Computed values

[DFT-r2SCAN] Mg2As2O7 (#14), (110) facet: valence band maximum below the vacuum level = 7.99 eV
[r²SCAN+U] HgMoO4 (#15), (111) facet: valence band maximum below the vacuum level = 7.68 eV